Calculated properties

When a vanadium substitutional on Ta in Ta₂Pd₃ intermetallic in I4/mmm (1 in every 10 substituted) is calculated with HSE06, the energy of substitution is 0.22 eV.
When O substituting for N (next to 4 Al and 2 In) in Sc2InAl3N6 in Pmm2 (1 in 24) is calculated with HSE06 (remark: doubtful: it includes the strain energy of another functional's geometry), the energy of substitution is -2.01 eV.
We ran r2SCAN+rVV10 on Bi_Ag in Ag₃NO₃Se in R3c (1 in every 12 substituted) and found that its energy of substitution is 0.68 eV.
We ran PBEsol on In_Zn in ZrTiZn₄ intermetallic in F4̄3m (1 in every 16 substituted) and found that its energy of substitution is 0.48 eV.
When Bi_Ge (site 2 of 8) in Ge₂SiSn in P3m1 (1 in every 24 substituted) is calculated with MS1 (remark: doubtful: it includes the strain energy of another functional's geometry), the energy of substitution is 1.14 eV.
We ran PBEsol on Pt_Ge in β-molybdenum digermanide (1 in every 18 substituted) and found that its energy of substitution is 1.31 eV.
When Cl_S (site 3 of 3) in Cd₃S₂Te in Fdd2 (1 in every 8 substituted) is calculated with r²SCAN, the energy of substitution is 0.76 eV.
When Sn substituting for Ga in Zr2GaSb3 in P-4m2 (1 in 4) is calculated with rVV10, the energy of substitution is 0.38 eV.